r2SCAN gives RhNi3O6 (#146) a heat of formation of -1.05 eV per atom.